compound  space group  case  functional  remark  work function [eV]  experiment
BiSe6Sn5  C2/m  (010)-oriented surface, 6.2 Å thin film  DFT-HSE06  doubtful  4.08  -
AgNiPt4  P4/mmm  (101)-oriented surface, 10.7 Å thin film  DFT-HSE06  -  4.88  -
Au2PtY  I4/mmm  (100)-oriented surface, 4.1 Å thin film  DFT-r2SCAN  -  4.02  -
AgBiSn2  P21/m  (100)-oriented surface, 7.9 Å thin film  DFT-r2SCAN  -  4.05  -
Ag4CaGa2Zn  R-3m  (10-10)-oriented surface, 5.1 Å thin film  DFT-PBEsol  -  3.89  -
Co5FeNi2  I4/mmm  (100)-oriented surface, 3.5 Å thin film  r2SCAN+rVV10  -  4.55  -
Ag4Al3  Cm  (010)-oriented surface, 4.4 Å thin film  r2SCAN+D3(BJ)  -  4.45  -
AuLa3Rh  Cmcm  (110)-oriented surface, 11.7 Å thin film  DFT-r2SCAN  -  2.82  -
silver(II) trifluoromethanesulfonate  P-1  2D form, 1L  DFT (LDA)  -  7.13  -
HfInPtRh  I-4m2  (100)-oriented surface, 6.3 Å thin film  DFT-r2SCAN  -  4.23  -
AlAu2LaZn  -  (100) surface slab, roughly 8 Å in thickness, outermost Al sites occupied by Ge  SOGGA  -  3.66  -
Mo2Ru4CuAl  R-3m  (11-20) surface, 8.5 Å film  r2SCAN+D3(BJ)+SOC  -  4.82  -
Mg2Sc2Zr  I4/mmm  (001) surface, 11.0 Å film  DFT-PBEsol  -  3.12  -
AlCo3Sc2  -  (10-10) surface slab, slab thickness of about 9 Å, surface indexed in the ordered cell  DFT-r2SCAN  doubtful  3.51  -
AlTi2  P63/mmc  (10-10)-oriented surface, 11.7 Å thin film  DFT-r2SCAN  -  3.96  -
HfV2P  Cmcm  (100) surface, 8.3 Å film  BEEF-vdW  -  3.77  -
In5P2Sb3  -  (010) film, about 9 Å thick (on the ordered crystal's own axes), with Ga for the outermost In  DFT-r2SCAN  -  4.81  -
Mo2C  Pbcn  (110) surface, 11.1 Å film  DFT-HSE06  -  3.82  Mo2C (phase not stated): work function 4.74 eV
Ag6Al  -  (101) surface slab, approx. thickness: 9 Å, orientation: {771} (parent cubic basis), substitution: Cu for outermost Ag  DFT-PBEsol  -  4.33  -
Pd2CuIn4  R-3m  (10-11) surface, 7.3 Å film  r2SCAN+SOC  -  4.14  -
rhodium(IV) oxide  Pa-3  (001)-oriented surface, 14.4 Å thin film  DFT-HSE06  -  6.02  -
Ag2In4LaPd  R-3m  (10-10)-oriented surface, 6.7 Å thin film  r2SCAN+SOC  -  3.99  -
Ga2IrTi5  I4/mmm  (100)-oriented surface, 9.0 Å thin film  DFT-HSE06  -  4.64  -
orthorhombic perovskite O3VYb  -  (001)-oriented surface, 7.8 Å thin film  DFT-r2SCAN  -  4.36  -